silver cobalt protactinium oxide AgCoPaO₄ [Imma, orthorhombic] by r²SCAN+U -> nearest neighbours (Co–O) 2.10 Å, nearest neighbours (Pa–O) 2.14 Å, nearest neighbours (Ag–O) 2.29 Å
Ba₆Tc₂ON₆ [R3̄, rhombohedral] by r2SCAN meta-GGA -> nearest neighbours (Tc–N) 1.80 Å, nearest neighbours (Ba–O) 2.72 Å
C16H30Cl4N4O2U [P-1] by r²SCAN+rVV10 -> nearest neighbours (H–C) 1.08 Å, nearest neighbours (N–C) 1.33 Å, nearest neighbours (U–O) 1.78 Å, nearest neighbours (H–Cl) 2.52 Å
PuOTe [P4/nmm] by r2SCAN meta-GGA -> nearest neighbours (Pu–O) 2.35 Å, nearest neighbours (Pu–Te) 3.25 Å
Mg₆Au₅Sn intermetallic [Immm, orthorhombic] by r2SCAN meta-GGA -> nearest neighbours (Mg–Au) 2.79 Å, nearest neighbours (Mg–Sn) 2.97 Å
ZrFePt₆ intermetallic [P4/mmm, tetragonal] by r2SCAN meta-GGA -> nearest neighbours (Fe–Pt) 2.76 Å, nearest neighbours (Pt–Pt) 2.76 Å, nearest neighbours (Zr–Pt) 2.80 Å
V₂NiRh intermetallic [I4/mmm, tetragonal] by r2SCAN meta-GGA -> nearest neighbours (Ni–Rh) 2.60 Å, nearest neighbours (V–V) 2.60 Å
ZrCuZnSn [Pmmm] by r2SCAN meta-GGA -> nearest neighbours (Cu–Sn) 2.91 Å, nearest neighbours (Zr–Zn) 2.91 Å
PbTiO3 [Cc] by r2SCAN meta-GGA -> nearest neighbours (Ti–O) 1.77 Å, nearest neighbours (Pb–O) 2.22 Å
La₈Sb₄Te₃ [C2/m, monoclinic] by r²SCAN+rVV10 -> nearest neighbours (La–Sb) 3.19 Å, nearest neighbours (La–Te) 3.22 Å
Si2BAs [I-42d] by r2SCAN meta-GGA -> nearest neighbours (Si–B) 2.03 Å, nearest neighbours (Si–As) 2.39 Å
Cs4FeSbCl12 [P4/mmm] by r²SCAN+U+rVV10 -> nearest neighbours (Sb–Cl) 2.39 Å, nearest neighbours (Fe–Cl) 2.41 Å, nearest neighbours (Cs–Cl) 3.46 Å